Crystal; Symmetry; Case; Theory; Result
tetragonal CeBi2O4Se; P4/mmm, No. 123; -; r2SCAN+rVV10; atomic volume 16.5 Å³/atom
Cd2GeSiP4; I-4; temperature: 600, bands: hse06, carriers: holes, doping: 19; AMSET without the carriers' screening of phonons (r2SCAN's bands fitted to HSE06's, without spin-orbit coupling); "μ_p at 600 K from AMSET 57 cm²/(V s); AMSET hole mobility along the second-best axis at 600 K 51 cm²/(V s); POP share of the total hole scattering rate at 600 K (pure crystal) 93 %; intrinsic hole–polar-phonon scattering rate at 600 K 51.5 per ps; hole mobility at p = 10¹⁹ cm⁻³ and 600 K (AMSET) 39 cm²/(V s); σ (p = 10¹⁹ cm⁻³, 600 K, AMSET) 62 S/cm"
tetragonal YCo2B2C; I4/mmm, No. 139; (110)-oriented surface, NSP calculation; DFT (PBEsol); γ_surf 2.18 J/m^2
orthorhombic PaSc2Fe intermetallic; Cmcm, No. 63; -; r2SCAN meta-GGA; "calculated density 7.38 g cm⁻³; ΔE vs. competing phases 56 meV/atom; E_coh 4.79 eV atom⁻¹; DOS at the Fermi level 1.07 per eV per atom"
tetragonal Cr8Rh intermetallic; I4/mmm, No. 139; (301)-oriented surface; r2SCAN meta-GGA; γ_surf 2.42 J/m^2
SbI3Br2Cl6; P-1; -; optB86b-vdW; atomic volume 32.6 Å³/atom
hexagonal LiTaO2 (lithium tantalum oxide); P63/mmc, No. 194; -; HSE06 hybrid DFT; computed direct band gap 2.71 eV
orthorhombic Ca3Zn intermetallic; Cmcm, No. 63; (041)-oriented surface; r2SCAN meta-GGA; γ_surf 0.53 J/m^2